{"formula": "TS2, oxidation of Zn-S by Br2 in water, cluster Zn(OH)(H2O)2-SH (model of ZnS)", "case": "3 further explicit waters, etchant at 1 mol/L, multistep oxidation; at this point: Br-Br breaks and 2 H transfers", "xc": "ωB97M-V/SMD//B3LYP-D4", "Zn-S Wiberg bond order (bond to the leaving group)": 0.25, "intrinsic atomic orbital charge on the central Zn [e]": 1.51, "intrinsic atomic orbital charge on the leaving S [e]": -0.39}